DFT results

Compound & Symmetry & Case & Theory & Remark & Result \\
\hline
InFeF3 & Pm-3m & Pb substituting for In, 1 in 8 & DFT-r2SCAN & - & lattice constant a 4.164 Å; mean distance from the doped site to its 12 nearest neighbours 2.777 Å; change in volume per atom 0.858 % \\
ZnN$_{6}$ & P1 & aluminum incorporated on the zinc sublattice ($\mathrm{Al_{Zn}}$), substitution level 1/4 & DFT-r2SCAN & doubtful: the cells may differ in a second way, such as a distortion that only some of them made, so their differences needn't come from the stated change & lattice constant a 4.992 Å; lattice constant b 6.235 Å; lattice constant c 7.202 Å; mean distance from the doped site to its 4 nearest neighbours 1.924 Å; change in volume per atom -4.942 % \\
Sc3CrS6 & R-3 & Br substituting for S, 16.7% Br & DFT-r2SCAN & - & lattice constant a 6.479 Å; lattice constant c 18.21 Å; mean distance from the doped site to its 4 nearest neighbours 2.870 Å; change in volume per atom 7.829 % \\
Sc$_{8}$Ge$_{3}$BiTe$_{4}$ & R$\bar{3}$m & aluminum incorporated on the germanium sublattice ($\mathrm{Al_{Ge}}$), substitution level 1/6 & DFT-r2SCAN & - & lattice constant a 8.146 Å; lattice constant c 20.28 Å; mean distance from the doped site to its 6 nearest neighbours 2.825 Å; change in volume per atom 0.550 % \\
NpPd3 & Pm-3m & Zn substituting for Pd, 1 in 24 & DFT-PBEsol & - & lattice constant a 4.083 Å; mean distance from the doped site to its 12 nearest neighbours 2.876 Å; change in volume per atom 0.537 % \\
SrZnOTe & P63mc & - & DFT-r2SCAN & - & lattice constant a 4.184 Å; lattice constant c 12.37 Å \\
huntite (CaMg$_{3}$C$_{4}$O$_{12}$) & - & phosphorus incorporated on the oxygen sublattice ($\mathrm{P_{O}}$) (site 2 of 3), substitution level 1/24 & DFT-HSE06 & - & lattice constant a 9.662 Å; lattice constant c 8.026 Å; mean distance from the doped site to its nearest neighbour 1.723 Å; change in volume per atom 5.344 % \\
Rb$_{2}$FeI$_{4}$ & P2$_{1}$ & bromine incorporated on the iodine sublattice ($\mathrm{Br_{I}}$) (site 1 of 4), substitution level 1/16 & DFT-r2SCAN & - & lattice constant a 7.831 Å; lattice constant b 8.233 Å; lattice constant c 10.22 Å; mean distance from the doped site to its nearest neighbour 2.441 Å; change in volume per atom -1.229 % \\